Calculated properties

Zr₅CN₄ (R3̄m, #166) was studied in r2SCAN meta-GGA, where its intraband plasma frequency Ωp equals 7.1 eV, its rms electron speed at EF equals 0.90 ×10⁶ m/s, its spin-summed density of states at the Fermi energy equals 0.30 per eV per atom, its dimensionless electron–phonon coupling (EPC) strength λ equals 0.72, its electron–phonon transport coupling constant λtr equals 0.90 and its median phonon energy weighted by α_tr²F(ω)/ω equals 26 meV.

epsilon-hafnium dihydride was studied in PBEsol+SOC, where its intraband plasma frequency Ωp equals 3.5 eV, its rms electron speed at EF equals 0.53 ×10⁶ m/s, its Allen–Dynes logarithmically averaged phonon energy equals 17 meV, its ħω̄_2 equals 64 meV, its Eliashberg function moment 2∫ω α²F(ω) dω equals 770 meV² and its λ-weighted median phonon energy equals 13 meV.